CoMn (R-3m), uniaxially strained by +2% along [11-20], zero transverse strain; DFT-PBE; electronic density of states near the Fermi level (within about 0.4 eV) 1.635 states/eV per atom; spin polarization ratio near the Fermi energy 6.58 %; maximum site-projected spin moment 0.760 μB; strain-induced change in total energy 4.746 meV atom⁻¹; longitudinal stress in uniaxial tension (+) or compression (−) 7.486 GPa
HfMg4Ca (P-6m2); DFT-PBE; electronic density of states near the Fermi level (within about 0.4 eV) 0.962 states/eV per atom
MoZrNb2O8 (Pmm2), uniaxial strain ε = -3% along [010]; DFT-PBEsol; electronic density of states near the Fermi level (within about 0.4 eV) 0.827 states/eV per atom; strain-induced change in total energy 8.183 meV atom⁻¹; longitudinal stress in uniaxial tension (+) or compression (−) -7.572 GPa
Al9HgMnMo (P-6m2); DFT-PBEsol; electronic density of states near the Fermi level (within about 0.4 eV) 0.617 states/eV per atom
AlCo2Mn (I4/mmm); DFT (LDA); electronic density of states near the Fermi level (within about 0.4 eV) 0.867 states/eV per atom; maximum site-projected spin moment 2.438 μB
NbZrHf2O8 (Pmm2), under biaxial strain of +2% in the (001) plane, other dimensions fixed; DFT-PBEsol (remark: doubtful: the average over energy may be far from the value at the Fermi level itself, and can even change the other way); electronic density of states near the Fermi level (within about 0.4 eV) 0.249 states/eV per atom
W3Mo5N8 (P-3m1), -3% biaxial strain in the (0001) plane, other dimensions held; DFT-PBEsol; electronic density of states near the Fermi level (within about 0.4 eV) 0.353 states/eV per atom; strain-induced change in total energy 56.58 meV atom⁻¹; average in-plane stress (tensile positive) -31.75 GPa
Ta4BC (I422); MS2; electronic density of states near the Fermi level (within about 0.4 eV) 0.427 states/eV per atom
Hf2Se3Te (P3m1), P3m1 order with 25% unlike pairs; r²SCAN+rVV10; electronic density of states near the Fermi level (within about 0.4 eV) 0.143 states/eV per atom
Re2TeMoO12 (P4mm); DFT-r2SCAN (remark: doubtful); electronic density of states near the Fermi level (within about 0.4 eV) 0.126 states/eV per atom
Zr3NbO8 (P-4m2), pressure: 4.5 GPa; revPBE (remark: doubtful); electronic density of states near the Fermi level (within about 0.4 eV) 0.255 states/eV per atom
VTa2MoO8 (Cm), (001) plane strained biaxially by +1%; rev-vdW-DF2; electronic density of states near the Fermi level (within about 0.4 eV) 0.343 states/eV per atom; spin polarization ratio near the Fermi energy -15.73 %; maximum site-projected spin moment 1.902 μB